First-principles data

Compound  Space group  Case  Method  Remark  Result
amorphous Si3N4 with 4.3 NH2 and 4.3 NH per nm²  -  ZrCl4 adsorbed, 1.16 nm² cell  transition-state theory on r2SCAN+rVV10  not checked against measurements; one patch of a glass that a learned potential made; the slab has a lower form  Arrhenius desorption activation energy of the intact molecule at 250 °C 1.96 eV; log10 of the attempt frequency for molecular desorption in s⁻¹ at 250 °C 17.8; log10(k_des/s⁻¹) for molecular desorption at 150 °C -5.6; log10(k_des/s⁻¹) for molecular desorption at 250 °C -1.1; log10(k_des/s⁻¹) for molecular desorption at 350 °C 1.9; log10(k_des/s⁻¹) for molecular desorption at 450 °C 4.0
gaseous titanium tetrachloride (TiCl4)  -  Ti atom (bonded to 4 Cl), free gas-phase molecule  r2SCAN+rVV10  -  Ti-Cl bond distance 2.17 Å
CH3COCHCOCH3 adsorbate layer on the ruthenium (10-15) surface  -  1.35 nm² cell, acac: acetylacetonate  r2SCAN+rVV10//rev-vdW-DF2  not checked against measurements  Ē_f per adsorbate (θ = 0.7 nm⁻², zero of energy: CH4(g), H2O(g), H2(g)) 3.26 eV; Ē_f per adsorbate (θ = 1.5 nm⁻², zero of energy: CH4(g), H2O(g), H2(g)) 3.38 eV; Ē_f per adsorbate (θ = 2.2 nm⁻², zero of energy: CH4(g), H2O(g), H2(g)) 3.44 eV; Ē_f per adsorbate (θ = 3.0 nm⁻², zero of energy: CH4(g), H2O(g), H2(g)) 3.84 eV; Ē_f per adsorbate (θ = 4.4 nm⁻², zero of energy: CH4(g), H2O(g), H2(g)) 4.59 eV
P21/c-phase Hf0.25Zr0.75O2 with an uncompensated oxygen-vacancy concentration of 4.69% of oxygen sites  -  stress-free, Zr24Hf8O61 SQS supercell, one configuration  DFT (PBEsol)  not checked against measurements  shortest edge length of the pseudo-cubic unit cell 5.111 Å; b_pc (a_pc ≤ b_pc ≤ c_pc) 5.206 Å; longest pseudocubic lattice parameter 5.262 Å
PdO⁻ + OH channel of dissociative attachment to PdO(OH) in the gas phase  -  -  PBE0-D3(BJ)//ωB97X-D3(BJ)  not checked against measurements  0 K thermochemical threshold energy 1.20 eV
the aqueous cleavage of the Ta-O bond of TaO(OH)2-OTaO(OH)2 (a cluster model of Ta2O5) by HF with H3O⁺  -  3 further explicit waters, etchant at 1 mol/L, its parts already together, a path on which the metal first binds the new group  ωB97M-V/SMD//B3LYP-D4  this method missed its lab check; includes the metal's uptake of water; the metal may hold too few waters; forms with a further bridge, which can be much lower, were left out  product complex (PC) electronic energy relative to infinitely separated reactants -171.6 kJ/mol
CaGe2  P63mc  r2SCAN structure  r2SCAN + spin-orbit coupling  -  average carrier speed at the Fermi level 5.10 ×10⁵ m/s
isolated Rh⁰–Xe⁰ atom pair  -  lowest-lying state found, classical elastic scattering, repulsive part of the interaction, Rh initially at rest, vs. Xe lab kinetic energy  scalar-relativistic r2SCAN  not checked against measurements  nuclear stopping cross-section S_n(E) at E = 228 eV 605 eV Å²; nuclear stopping cross-section S_n(E) at E = 683 eV 1190 eV Å²; nuclear stopping cross-section S_n(E) at E = 2276 eV 2240 eV Å²; nuclear stopping cross-section S_n(E) at E = 6828 eV 3640 eV Å²
Σ51 (117)[1-10] symmetric tilt grain boundary in CsCl-type RhAl  -  -  DFT (PBEsol)  not checked against measurements  GB energy 1.297 J m⁻²
ZrO2 in the polar orthorhombic Pca2_1 phase  -  (111) film, -3% biaxial strain, lowest-barrier unconstrained switching path found, 32 f.u.  DFT-LDA  not checked against measurements; the path passes a structure below both polar states  barrier height for polarization switching 16.1 meV per formula unit
gaseous Nb(OH)2⁺  -  triplet, cation of: dihydroxoniobium  ωB97X-D3(BJ)  -  zero-point energy 0.720 eV; highest harmonic frequency ω_max 3898 1/cm
isolated Ge⁰–Os⁰ atom pair  -  lowest potential curve found, separated-atom asymptote set to zero  scalar-relativistic PBE0  not checked against measurements; lacks spin-orbit coupling, which matters here  interatomic potential at 1.6 Å 7.959 eV; interatomic potential at 1.8 Å -0.082 eV; interatomic potential at 2 Å -3.105 eV
diamond cubic silicon  -  Nb_Si, total magnetic moment 0 μB for q = +1 and 1 μB for q = 0  r2SCAN meta-GGA  one vibration describes it poorly; such values missed their lab check  S (q = +1, from the q = 0 geometry) 19; effective vibrational energy ħΩ of the charge +1 state along the +1/0 configuration coordinate 16 meV; S (q = 0, from the q = +1 geometry) 21; effective vibrational energy ħΩ of the charge 0 state along the +1/0 configuration coordinate 14 meV
half-cell reaction [VOF(H2O)4]⁺ + H⁺ + e⁻ → [VF(OH)(H2O)4]⁺ in water  -  -  LC-ωPBE-D3(BJ)/SMD//B3LYP-D4 with no outer waters  the same calculation in ωB97M-V/SMD missed its lab check; the method's mean absolute error on like measurements is 0.44 V  E°_red (vs. SHE) 0.60 V
entrance-channel complex of the gas-phase WCl5 + Si(NH2)4 → W(NHSi(NH2)3)Cl4 + HCl reaction  -  doublet; second reactant: a molecular model of an amino group; surface modeled: silicon nitride  PW6B95-D3(BJ)//ωB97X-D3(BJ)  not checked against measurements; strong spin-orbit coupling is left out  relative enthalpy ΔH at 298 K (isolated reactants taken as zero) -126.3 kJ/mol
NH2⁻ + HfF3 fragmentation channel in DEA to gaseous HfF3(NH2)  -  -  PBE0-D3(BJ)//ωB97X-D3(BJ)  not checked against measurements  0 K thermochemical threshold energy 3.97 eV
the gas-phase ion-pair formation e⁻ + OPh → Ph⁺ + O⁻ + e⁻  -  parent molecule: phenoxyl radical  ωB97M-V//ωB97X-D3(BJ)  not checked against measurements  0 K thermochemical threshold energy 12.11 eV
ML SnTe (structure type: SnS)  -  at +4% strain along the armchair axis with the other axis held, uniform polarization reversal at fixed lattice  DFT (PBEsol)  not checked against measurements  FE switching barrier height 9.24 meV per 4-atom cell
a free-standing (111) film of 6 cation layers cut from monoclinic (P21/c) HfO2  -  bare  r2SCAN+rVV10  this method missed its lab check  percent change in the distance between cation planes 1 and 2 with respect to the bulk (counting inward from each surface and averaging the two) -0.2 %; percent change in the distance between cation planes 2 and 3 with respect to the bulk (counting inward from each surface and averaging the two) 0.1 %; percent change in the distance between cation planes 3 and 4 with respect to the bulk (counting inward from each surface and averaging the two) 0.1 %
V_O centre in the near-interface region of the Al2O3/4H-SiC(0001) system  -  5.4 Å into amorphous Al2O3 from interface 1 (Si face, (0001), of 4H-SiC), site bonded to 3 Al  HISS  one site in one model; shallow levels aren't counted; includes a wider rearrangement of the stack; a lower structure may be missing  favoured charge state with the Fermi energy at the 4H-SiC VBM 2 e; q(E_F = E_C), 4H-SiC 0.00 e
amorphous Ga-Zn oxide (Ga:Zn = 1:2)  -  Ga atom (with a share of the trapped electrons; neighbours O at 1.85, 1.91 and 1.99 Å; nearest metal Ga at 2.42 Å; 1.72 Å from the defect) at an O vacancy (charge 0; the missing O was bonded to 2 Ga and 2 Zn; nearest metals Ga at 1.6 Å, Ga at 1.7 Å, Zn at 2.6 Å, Zn at 2.8 Å and Zn at 3.3 Å)  r2SCAN meta-GGA  not checked against measurements; a learned potential made the glass; includes a lasting rearrangement of the glass; with the core hole its sign may differ  initial-state contribution to the Ga 1s binding energy shift from the average over Ga atoms in the defect-free film 0.20 eV; initial-state chemical shift of the Ga 1s XPS binding energy from the same atom's defect-free value -0.38 eV
one Pd atom on free-standing monolayer 1H-TaS2 with O in place of one S of the upper face  -  where it lands from above  rev-vdW-DF2  -  Bader partial charge of palladium 0.24 e; Hirshfeld spin moment of Pd 0.00 μB; total magnetization 0 μB; shortest Pd–S interatomic distance 2.32 Å; shortest Pd–Ta interatomic distance 2.83 Å
polar orthorhombic ZrO2 (space group 29) with cation-site Dy at 6.25% and compensating O vacancies on 1.56% of the O sublattice  -  σ = 0, Zr30Dy2O63 SQS (one configuration), homogeneous P reversal through Pbcm, O anions traversing the metal planes  r2SCAN meta-GGA  not checked against measurements  barrier height for polarization switching 143.1 meV per formula unit; energy difference between the reversed and initial states at fixed dopant positions 2.8 meV per formula unit; P_s along c (ΔP/2) 67.7 μC/cm²
iridium  Fm-3m  Au solute atom at an Ir lattice site, coherent TB on (111),  RPBE on r2SCAN geometries  not checked against measurements  segregation energy at the site closest to the fault plane (negative = bound) -0.103 eV
C2H4 adsorbate on the Si termination of hexagonal MoSi2(10-11)  -  -  rev-vdW-DF2  -  d(C_ads–Si_surf), shortest 1.91 Å; C–H bond length in the adsorbate 1.10 Å; length of the C–C bond in the adsorbed state 1.54 Å
an isolated pair of neutral Si and Co atoms  -  lowest electronic state found, relative to the separate atoms  scalar-relativistic ωB97M-V  not checked against measurements  interatomic potential at 0.2 Å 7238.9 eV; interatomic potential at 0.25 Å 4612.7 eV; interatomic potential at 0.3 Å 3012.9 eV; interatomic potential at 0.35 Å 2036.3 eV; interatomic potential at 0.4 Å 1424.4 eV; interatomic potential at 0.45 Å 1022.8 eV
gas-phase dissociative ionization e⁻ + AsH2(OEt) → AsH2 + OEt⁺ (rearranged) + 2 e⁻  -  -  CCSD(T)//ωB97X-D3(BJ)  not checked against measurements  0 K thermochemical threshold energy 9.19 eV
α-cristobalite SiO2(101) surface with 4.9 single silanol groups per nm²  -  C atom (in C3H7O2Si; bonded to H and 2 O) of the adsorbed product of the step O-SiMe2(NMe2)* + HCOOH → O-SiMe2(O2CH)* + HNMe2 (earlier: SiMe2(NMe2)2 binds at O-H and loses NMe2 as HNMe2), adsorbed at an areal density of 0.61/nm²  HSE06 ΔSCF on r2SCAN+rVV10 geometries  its lab check passed, but had no case like this; the product may have lower forms; less sure, as electrons probably drifted into a level that the hole pulls down  C 1s XPS peak position on a binding-energy scale zeroed at the adsorbate-free surface's vacuum level and calibrated with one measured line 295.82 eV
titanium disilicide  Fddd  freestanding (001) thin film (t = 0.85 nm), 4-atomic-layer slab, axes chosen so that a < b < c  PBEsol on rescaled r2SCAN geometries  this method missed its lab check on elements' work functions  work function 3.72 eV
the reaction Al(CH3CH(CH3)O)(CH3)2* → Al(CH3CH(CH3)O)(CH3)* + CH3* on Al-terminated γ-TiAl(110)  -  -  r2SCAN+rVV10//rev-vdW-DF2  the same calculation in rev-vdW-DF2 missed its lab check; the slab's lower magnetic state isn't used; the top lies below the separated reactants or products  transition-state energy relative to the adsorbed reactant 0.03 eV; transition-state energy referenced to the vapor-phase reactant -2.13 eV
tungsten carbide  P-6m2  vacancy-mediated Li diffusion, substitutional on the W site, paired with V_W  r2SCAN meta-GGA  -  net atomic charge of Li from Bader analysis, lowest-energy state 0.86 e; μ(Li) in the lowest-energy state 0.0 μB; defect relaxation volume in the ground state -3.1 Å³; nearest lithium-carbon separation in the lowest-energy state 2.22 Å; nearest lithium-tungsten separation in the lowest-energy state 2.76 Å
gas-phase dissociation PtI4⁺ (rearranged) → PtI3⁺ (rearranged) + I  -  -  ωB97M-V//ωB97X-D3(BJ)  not checked against measurements; a ground state's spin is unsure  0 K dissociation energy 1.63 eV